Calculated properties

We ran r2SCAN+rVV10 on the Ru_W-V_Se defect pair in a free-standing 2H-WSe2 monolayer (remark: not checked against measurements) and found that its binding energy E_b (positive if bound) for neutral defects is 1.27 eV.